Crystal	Space group	Method	Remark	Result	experiment
C14H10F2N2O2	P2_1/c, #14	HSE	-	calculated band gap 3.78 eV	-
LaCo2SbN	Cmcm	r²SCAN	metallic, and in good metals electrons carry most of the heat	bulk over shear modulus 1.92; longitudinal sound speed 4.99 km/s; transverse sound speed 2.76 km/s; mean sound speed 3.08 km/s; Debye temperature 362 K; minimum lattice thermal conductivity 0.91 W/(m K)	-
hafnium carbide Hf3C2	R-3m, #166	r²SCAN	-	states at Fermi level with spin-orbit coupling 0.49 per eV per atom; cohesive energy with spin-orbit coupling 7.56 eV/atom	-
Mg3InGa12 intermetallic	P4/mmm, #123	r²SCAN	-	colour CIELAB (L*) 96; colour CIELAB (a*) 0.00; colour CIELAB (b*) 0.00; colour CIELAB (C*) 0.00	-
Ba8IrPdPt2 intermetallic	Cmmm, #65	r²SCAN	-	absorption of a small sphere in water (400 to 700 nm) 26 μm²/μm³; absorption of a small sphere in water (700 to 1350 nm) 7.6 μm²/μm³	-
CaFe2(P2O7)2	P-1, #2	r2SCAN+U	-	mean electron mass 32.00 electron masses	-
tungsten ruthenium boride WRuB4	P-6m2, #187	r²SCAN	-	states at the Fermi level 0.33 per eV per atom	-
Sc3Sb2Te	P63/mmc	r2SCAN+rVV10	metallic, and in good metals electrons carry most of the heat	electronic thermal conductivity by Wiedemann Franz at 300 K (r2SCAN) 26 W/(m K); bulk over shear modulus 1.67; longitudinal sound speed 4.82 km/s; transverse sound speed 2.78 km/s; mean sound speed 3.09 km/s; Debye temperature 313 K; minimum lattice thermal conductivity 0.67 W/(m K)	-
hafnium tantalum boride Hf2TaB6	P6/mmm, #191	r²SCAN	-	absorption of a small sphere in water (400 to 700 nm) 17 μm²/μm³; absorption of a small sphere in water (700 to 1350 nm) 6.0 μm²/μm³	-
MnTa2O6	P42/mnm	r2SCAN+U	-	energy above hull 10 meV/atom; density 8.00 g/cm³; formation energy with spin-orbit coupling -2.989 eV/atom	MnTa2O6 (tantalite, Pbcn): density = 8.1 g/cm³
lanthanum zinc germanide La6ZnGe2	Immm, #71	r²SCAN	-	resistivity times mean free path along worst axis 64.5 ×10⁻¹⁶ Ω m²	-
chromium manganese copper nitride CrMn2CuN	P-4m2, #115	r²SCAN	-	net moment 0.00 μB per atom	-